DFT results

Within r2SCAN, LaNiSn2 in Cmcm is found to have a mean Bader basin volume (La) of 23.9 Å³, a mean Bader basin volume (Ni) of 16.7 Å³ and a mean Bader basin volume (Sn) of 26.8 Å³.
Sr2Ru2BP2 in C2/m was studied in r2SCAN, where its mean Bader basin volume (Sr) equals 18.6 Å³, its mean Bader basin volume (Ru) equals 19.7 Å³, its mean Bader basin volume (B) equals 13.1 Å³ and its mean Bader basin volume (P) equals 23.6 Å³.
BaPt₃GeSi in Cmcm was studied in r2SCAN, where its mean Bader basin volume (Ba) equals 26.3 Å³, its mean Bader basin volume (Pt) equals 27.1 Å³, its mean Bader basin volume (Ge) equals 16.1 Å³ and its mean Bader basin volume (Si) equals 10.0 Å³.
Within r2SCAN+U+rVV10, Mn(NH₂SO₃)₂·4H₂O in P2₁/c is found to have a mean Bader basin volume (N) of 14.7 Å³, a mean Bader basin volume (H) of 2.1 Å³, a mean Bader basin volume (Mn) of 10.0 Å³, a mean Bader basin volume (S) of 3.9 Å³ and a mean Bader basin volume (O) of 16.6 Å³.
TaNi6Cu in P-6m2 was studied in r2SCAN, where its mean Bader basin volume (Ta) equals 12.4 Å³, its mean Bader basin volume (Ni) equals 11.3 Å³ and its mean Bader basin volume (Cu) equals 10.7 Å³.
Within r2SCAN, SrRh2(SeO3)4 in P2/m is found to have a mean Bader basin volume (Sr) of 17.1 Å³, a mean Bader basin volume (Rh) of 12.0 Å³, a mean Bader basin volume (Se) of 14.3 Å³ and a mean Bader basin volume (O) of 13.8 Å³.
Cu15Al4Sn in P4/mmm was studied in r2SCAN, where its mean Bader basin volume (Cu) equals 13.5 Å³, its mean Bader basin volume (Al) equals 7.4 Å³ and its mean Bader basin volume (Sn) equals 17.1 Å³.
Within r2SCAN+rVV10, C₂₆H₁₈I₂N₂Pd in P1̄ is found to have a mean Bader basin volume (N) of 11.6 Å³, a mean Bader basin volume (H) of 6.4 Å³, a mean Bader basin volume (Pd) of 17.7 Å³, a mean Bader basin volume (C) of 10.6 Å³ and a mean Bader basin volume (I) of 49.4 Å³.
Within r2SCAN+rVV10, In₂NCl₂ in C2/m is found to have a mean Bader basin volume (In) of 28.6 Å³, a mean Bader basin volume (N) of 16.9 Å³ and a mean Bader basin volume (Cl) of 30.8 Å³.
Fr₂NaIrF₆ in Fm3̄m was studied in r2SCAN, where its mean Bader basin volume (Fr) equals 33.8 Å³, its mean Bader basin volume (Na) equals 8.9 Å³, its mean Bader basin volume (Ir) equals 13.6 Å³ and its mean Bader basin volume (F) equals 14.2 Å³.
Within r2SCAN+rVV10, C₆H₉Cl₃N₂O₅Sn in P1̄ is found to have a mean Bader basin volume (N) of 13.9 Å³, a mean Bader basin volume (H) of 4.4 Å³, a mean Bader basin volume (Sn) of 11.3 Å³, a mean Bader basin volume (C) of 8.3 Å³, a mean Bader basin volume (O) of 16.4 Å³ and a mean Bader basin volume (Cl) of 32.6 Å³.
Y₂Ni₃Si₂ in C2/m was studied in r2SCAN, where its mean Bader basin volume (Y) equals 15.5 Å³, its mean Bader basin volume (Ni) equals 15.8 Å³ and its mean Bader basin volume (Si) equals 17.0 Å³.
Within r2SCAN+rVV10, C₂H₉N₉O in P1̄ is found to have a mean Bader basin volume (C) of 4.4 Å³, a mean Bader basin volume (H) of 2.8 Å³, a mean Bader basin volume (O) of 15.5 Å³ and a mean Bader basin volume (N) of 13.3 Å³.
Within r2SCAN, uklonskovite (NaMg(SO₄)F·2H₂O) is found to have a mean Bader basin volume (Na) of 8.7 Å³, a mean Bader basin volume (Mg) of 4.5 Å³, a mean Bader basin volume (H) of 1.7 Å³, a mean Bader basin volume (S) of 3.5 Å³, a mean Bader basin volume (O) of 16.0 Å³ and a mean Bader basin volume (F) of 15.3 Å³.
CsCl-type NpAs in Pm3̄m was studied in r2SCAN, where its mean Bader basin volume (Np) equals 21.6 Å³ and its mean Bader basin volume (As) equals 24.4 Å³.
Within r2SCAN, Sr₂Mg₃In₄Al in P4̄m2 is found to have a mean Bader basin volume (Sr) of 22.3 Å³, a mean Bader basin volume (Mg) of 9.5 Å³, a mean Bader basin volume (In) of 43.3 Å³ and a mean Bader basin volume (Al) of 24.1 Å³.
body-centered cubic Sn was studied in r2SCAN, where its mean Bader basin volume (Sn) equals 26.8 Å³.
Within r2SCAN+rVV10, Mg(IO₃)Cl in Cmce is found to have a mean Bader basin volume (Mg) of 5.0 Å³, a mean Bader basin volume (I) of 14.9 Å³, a mean Bader basin volume (Cl) of 29.0 Å³ and a mean Bader basin volume (O) of 14.1 Å³.
LaNiGa₁₁ in C2/m was studied in r2SCAN, where its mean Bader basin volume (La) equals 23.4 Å³, its mean Bader basin volume (Ni) equals 13.9 Å³ and its mean Bader basin volume (Ga) equals 17.7 Å³.
Within r2SCAN, Cm₄Zr₃TiO₁₄ in R3̄m is found to have a mean Bader basin volume (Cm) of 17.0 Å³, a mean Bader basin volume (Zr) of 10.1 Å³, a mean Bader basin volume (Ti) of 7.0 Å³ and a mean Bader basin volume (O) of 13.6 Å³.
Ba₂UF₈ in I4/mmm was studied in r2SCAN+U, where its mean Bader basin volume (Ba) equals 24.9 Å³, its mean Bader basin volume (U) equals 16.2 Å³ and its mean Bader basin volume (F) equals 16.1 Å³.
Y₂PdAuGa₄ in Amm2 was studied in r2SCAN, where its mean Bader basin volume (Y) equals 15.5 Å³, its mean Bader basin volume (Pd) equals 21.9 Å³, its mean Bader basin volume (Au) equals 24.8 Å³ and its mean Bader basin volume (Ga) equals 17.9 Å³.
Within r2SCAN, V2NiGa in Immm is found to have a mean Bader basin volume (V) of 11.2 Å³, a mean Bader basin volume (Ni) of 14.3 Å³ and a mean Bader basin volume (Ga) of 14.6 Å³.
Within r2SCAN+rVV10, C₉H₈O in P2₁/c is found to have a mean Bader basin volume (C) of 10.7 Å³, a mean Bader basin volume (H) of 6.3 Å³ and a mean Bader basin volume (O) of 19.6 Å³.
Mg2IrGe2 in P4/mbm was studied in r2SCAN, where its mean Bader basin volume (Mg) equals 6.0 Å³, its mean Bader basin volume (Ir) equals 27.5 Å³ and its mean Bader basin volume (Ge) equals 22.9 Å³.
Within r2SCAN+rVV10, BaU2Te5 in I4/mcm is found to have a mean Bader basin volume (Ba) of 27.7 Å³, a mean Bader basin volume (U) of 21.9 Å³ and a mean Bader basin volume (Te) of 37.8 Å³.
HfV₂O₆ in Cm was studied in r2SCAN+U, where its mean Bader basin volume (Hf) equals 10.1 Å³, its mean Bader basin volume (V) equals 7.1 Å³ and its mean Bader basin volume (O) equals 12.8 Å³.
Mn₃Cm₂Sb₃O₁₄ in C2/m was studied in r2SCAN+U, where its mean Bader basin volume (Mn) equals 10.1 Å³, its mean Bader basin volume (Cm) equals 16.7 Å³, its mean Bader basin volume (Sb) equals 8.8 Å³ and its mean Bader basin volume (O) equals 13.0 Å³.
Within r2SCAN, Fe4Co8Ga3Ge in R-3m is found to have a mean Bader basin volume (Fe) of 10.5 Å³, a mean Bader basin volume (Co) of 11.6 Å³, a mean Bader basin volume (Ga) of 11.6 Å³ and a mean Bader basin volume (Ge) of 13.1 Å³.
Within r2SCAN, Ca₆PbO₈ in Fm3̄m is found to have a mean Bader basin volume (Ca) of 11.9 Å³, a mean Bader basin volume (Pb) of 13.8 Å³ and a mean Bader basin volume (O) of 16.8 Å³.
Within r2SCAN, SrCu5P3 in Cmcm is found to have a mean Bader basin volume (Sr) of 17.9 Å³, a mean Bader basin volume (Cu) of 12.1 Å³ and a mean Bader basin volume (P) of 19.1 Å³.
Sc₂Zr₂BiSb in I4mm was studied in r2SCAN, where its mean Bader basin volume (Sc) equals 13.5 Å³, its mean Bader basin volume (Zr) equals 20.2 Å³, its mean Bader basin volume (Bi) equals 37.9 Å³ and its mean Bader basin volume (Sb) equals 36.7 Å³.